Computed values

## YV4Fe8 (space group I4/mmm), neutral Fe vacancy (site 1 of 2), 26-atom cell
r2SCAN results
remark: doubtful
electronic density of states near the Fermi level (within about 0.4 eV): 0.819 states/eV per atom
spin polarization around the Fermi energy: -16.70 %
total spin magnetic moment of the cell: 19.55 μB
max. atomic spin moment m_s: 2.659 μB

## Mg4Rh2Ag3 (space group P-3m1, No. 164), neutral antisite silver on the rhodium sublattice, simulation box of 36 atoms
TM results
electronic density of states near the Fermi level (within about 0.4 eV): 0.321 states/eV per atom

## ZrNbAlC (space group P-3m1)
r²SCAN+SOC results
electronic density of states near the Fermi level (within about 0.4 eV): 0.360 states/eV per atom

## MoP2 (molybdenum diphosphide) (space group Cmc21, No. 36)
HISS results
electronic density of states near the Fermi level (within about 0.4 eV): 0.114 states/eV per atom

## VPdTe4, sheet
PBEsol results
electronic density of states near the Fermi level (within about 0.4 eV): 0.666 states/eV per atom
spin polarization around the Fermi energy: 15.77 %
max. atomic spin moment m_s: 0.503 μB

## La4Rh (space group I41/amd, No. 141)
rev-vdW-DF2 results
electronic density of states near the Fermi level (within about 0.4 eV): 1.179 states/eV per atom

## Ti5Te (space group Cmmm, No. 65), neutral interstitial oxygen, simulation box of 36 atoms
HSEsol results
electronic density of states near the Fermi level (within about 0.4 eV): 0.745 states/eV per atom

## BaGaGeSb3 (space group P21/m)
optB86b-vdW results
electronic density of states near the Fermi level (within about 0.4 eV): 0.217 states/eV per atom

## Ag5Se (space group P-62m, No. 189), neutral vacant silver site (next to 10 Ag and 2 Se), simulation box of 36 atoms
MS-PBEl results
electronic density of states near the Fermi level (within about 0.4 eV): 0.203 states/eV per atom

## Heusler ZrNi2Ga
PBEsol results
electronic density of states near the Fermi level (within about 0.4 eV): 0.721 states/eV per atom

## Pb3Sn2HgTe6 (space group P-1)
PBEsol results
electronic density of states near the Fermi level (within about 0.4 eV): 0.300 states/eV per atom

## Hf2TaS3Se3 (space group P3m1, No. 156), neutral vacant selenium site (site 3 of 3), simulation box of 36 atoms
LDA results
electronic density of states near the Fermi level (within about 0.4 eV): 0.405 states/eV per atom

## MgCuO2 (space group Cmme, No. 67), neutral vacant magnesium site, simulation box of 32 atoms
HSE06 results
electronic density of states near the Fermi level (within about 0.4 eV): 0.164 states/eV per atom

## RhPtCu2 (space group Cm, No. 8)
HSE06 results
electronic density of states near the Fermi level (within about 0.4 eV): 0.562 states/eV per atom

## Sr3Ag11 (space group C2/m, No. 12), lanthanum atom occupying a strontium lattice site (16-fold site), 1-in-6 replacement
HISS results
electronic density of states near the Fermi level (within about 0.4 eV): 0.303 states/eV per atom

## Ba2Pd4CuSn3 (space group P-4m2, No. 115), strontium atom occupying a barium lattice site, 1-in-8 replacement
PBEsol results
electronic density of states near the Fermi level (within about 0.4 eV): 0.563 states/eV per atom

## Nb4CuSi (space group P4/mcc, No. 124)
LDA results
electronic density of states near the Fermi level (within about 0.4 eV): 0.889 states/eV per atom

## HfZr3Mo2Si4 (space group Amm2, No. 38)
PBEsol results
electronic density of states near the Fermi level (within about 0.4 eV): 0.396 states/eV per atom
Voigt–Reuss–Hill shear modulus: 116.3 GPa
E_VRH: 286.4 GPa
maximum phonon frequency at Γ (simulation cell): 455.0 cm-1
mixing enthalpy with respect to P4/mbm Hf2MoSi2 and P4/mbm Zr2MoSi2: 0.219 meV/atom
Poisson's ratio from the Hill-averaged bulk and shear moduli: 0.232

## Sc4BiSe3 (space group Pmmm, No. 47), neutral vacant selenium site (site 1 of 2), simulation box of 32 atoms
LDA results
electronic density of states near the Fermi level (within about 0.4 eV): 0.633 states/eV per atom

## Co2NiCu3 (space group P3m1), Fe substituting for Cu (site 1 of 6), 16.7% Fe
HISS results
remark: doubtful: the cell isn't fully relaxed
electronic density of states near the Fermi level (within about 0.4 eV): 0.274 states/eV per atom
spin polarization around the Fermi energy: -20.07 %
total spin magnetic moment of the cell: 12.86 μB
max. atomic spin moment m_s: 3.352 μB

## Y4GaAsS2 (space group P2/m), O substituting for S (site 2 of 2), 1 in 8
r2SCAN results
electronic density of states near the Fermi level (within about 0.4 eV): 0.295 states/eV per atom

## ThCr2Si2-type SrCo2Si2
GAM results
remark: doubtful: it relaxed to a cell whose proportions differ from the given one's by over 8%
electronic density of states near the Fermi level (within about 0.4 eV): 0.662 states/eV per atom

## HfMoN2 (space group Pnma)
HSE06 results
electronic density of states near the Fermi level (within about 0.4 eV): 0.189 states/eV per atom

## SrZn3 (space group Pmmn, No. 59), magnesium atom occupying a zinc lattice site (site 1 of 2), 16.7% Mg-doped
AM05 results
electronic density of states near the Fermi level (within about 0.4 eV): 0.531 states/eV per atom